Compound, System, Functional, Remark, Reacting H-O distance at the transition state [Å], Reacting Mo-N distance at the transition state [Å], Reacting N-H distance at the transition state [Å]
wurtzite CoO(0001) with 5.7 bridging OH per nm² (a model of cobalt's native oxide), "reaction [C6H5N]H* + MoO2Cl2 → [C6H5N]MoOCl2(OH)* at a full inhibitor layer of aniline (bound by aniline + OH* → C6H6N* + H2O; 3.6 per nm²), 1.40 nm² cell", r2SCAN+rVV10, an unconfirmed saddle; its electronic state is in doubt, 1.14, 1.98, 1.40